Calculated properties

According to PBEsol ΔSCF on r2SCAN+rVV10 geometries, a C atom (in C2H6N; bonded to 3 H and N; one of 2 alike) of reacted SiH(NMe2)3 (split into C4H13N2Si (on Hf and O) and C2H6N (on Hf)) on bare, unpassivated (001) surface of the monoclinic polymorph of HfO2 (areal coverage of 0.95 per square nanometer) (remark: not checked against measurements; the surface is metastable, as it has a lower form; other products may be lower) has a core-level C 1s binding-energy shift (relative to C bonded to 3 H and N in gaseous SiH(NMe2)3) of -0.50 eV. At the PBEsol ΔSCF on r2SCAN+rVV10 geometries level, a C atom (bonded to 3 H and N; one of 8 alike) of intact adsorbed Hf(NMe2)4 on clean (100)-oriented TiN surface (areal coverage of 0.86 per square nanometer) (remark: not checked against measurements; the hole is probably overscreened in this small cell) shows a core-level C 1s binding-energy shift (relative to C bonded to 3 H and N in gaseous Hf(NMe2)4, a mean over 8 such atoms, after adding the adsorbate-free surface's work function) of -1.54 eV. According to r2SCAN ΔSCF on r2SCAN+rVV10 geometries, a C atom (in C6H16HfN2O; bonded to 2 H, N and C; one of 2 alike) of the adsorbed product of the step O-Hf(NEtMe)3* + O → O-HfO(NEtMe)2* + NEtMe (earlier: Hf(NEtMe)4 binds at O-H and loses NEtMe as HNEtMe) on low-cristobalite SiO2 (101) facet terminated by single silanols at 4.9/nm² (areal coverage of 0.61 per square nanometer) (remark: not checked against measurements; the product may have lower forms) has a core-level C 1s binding-energy shift (relative to C bonded to 2 H, N and C in gaseous Hf(NEtMe)4) of 0.59 eV, an initial-state part of the C 1s shift (relative to C bonded to 2 H, N and C in gaseous Hf(NEtMe)4) of 1.24 eV and a final-state (screening) part of the C 1s shift (relative to C bonded to 2 H, N and C in gaseous Hf(NEtMe)4) of -0.65 eV. At the HSE06 ΔSCF on r2SCAN+rVV10 geometries level, a C atom (in C3H9O3Ti; bonded to 3 H and O; one of 3 alike) of the adsorbed product of the step O-H* + Ti(OMe)4 → O-Ti(OMe)3* + MeOH on hydroxylated (001) surface of anatase TiO2 with 4.7 terminal OH groups per nm² (areal coverage of 0.78 per square nanometer) (remark: not checked against measurements; the real surface's full reconstruction is left out; the product may have lower forms) shows a core-level C 1s binding-energy shift (relative to C bonded to 3 H and O in gaseous Ti(OMe)4) of -0.17 eV. According to r2SCAN ΔSCF on r2SCAN+rVV10 geometries, a C atom (in C4H10AlO; bonded to 3 H and C; 0.6 Å above the adsorbate-free surface's top heavy atom) of the adsorbed product of the step O-H* + AlMe2(OiPr) → O-AlMe(OiPr)* + CH4 on α-Al2O3(0001) chlorinated to 5.1 terminal Cl and 5.1 bridging OH per nm² (areal coverage of 0.73 per square nanometer) (remark: not checked against measurements; the product may have lower forms) has a core-level C 1s binding-energy shift (relative to C bonded to 3 H and C in gaseous AlMe2(OiPr)) of 0.79 eV, an initial-state part of the C 1s shift (relative to C bonded to 3 H and C in gaseous AlMe2(OiPr)) of 1.89 eV and a final-state (screening) part of the C 1s shift (relative to C bonded to 3 H and C in gaseous AlMe2(OiPr)) of -1.10 eV. At the PBEsol ΔSCF on r2SCAN geometries level, Co on Si's site in 4H-SiC (P63mc) (4H polytype, charge +1, on the Si site with 4 C at 1.89 to 1.90 Å, atom: C with 1 Co at 1.88 Å and 3 Si at 1.91 Å, 1.9 Å from the defect) (remark: such values missed their lab check) shows a core-level C 1s binding-energy shift (relative to the same site in the perfect crystal) of 0.76 eV and a core-level C 1s binding-energy shift (relative to the mean over C's sites in the perfect crystal) of 0.78 eV. According to RPBE ΔSCF on r2SCAN+rVV10 geometries, a C atom (bonded to 3 H and O) of intact adsorbed Hf(MeCp)2Me(OMe) on Ru(0001) with one hcp-bound O atom per four top-layer Ru atoms (2×2 periodicity) (areal coverage of 0.57 per square nanometer) (remark: not checked against measurements; at best metastable, as a reacted form is lower) has a core-level C 1s binding-energy shift (relative to C bonded to 3 H and O in gaseous Hf(MeCp)2Me(OMe), after adding the adsorbate-free surface's work function) of -1.08 eV. At the CCSD(T) with a fixed core hole on r2SCAN+rVV10 geometries level, a C atom (bonded to H, C and N; the lower in binding energy of 2 such) of gaseous imidazole (molecule in isolation) shows a core-level C 1s binding-energy shift (relative to C bonded to 4 H in gaseous CH4) of -0.01 eV.